First-principles data

| Formula | Case | Functional | Remark | lg(r/s⁻¹) per free surface site, gas → TS, 1 Torr, 400 °C | lg(r/s⁻¹) per free surface site, gas → TS, 1 Torr, 600 °C | lg(r/s⁻¹) per free surface site, gas → TS, 1 Torr, 800 °C | lg(r/s⁻¹) per free surface site, gas → TS, 1 Torr, 1000 °C |
|---|---|---|---|---|---|---|---|
| H-covered Si(001)-(2×1) with unrebonded SB step edges, apart from the reacting sites | reaction SiHCl3(g) → SiCl3* + H* (dissociative adsorption) at two neighbouring atoms of a step's edge (bare Si and bare Si), surface supercell of 4.73 nm² | transition-state theory on RPBE//r2SCAN+rVV10 | r2SCAN+rVV10 missed its lab check on barriers; a spin crossing wasn't calculated; its electronic state is in doubt | -5.4 | -3.7 | -2.6 | -1.8 |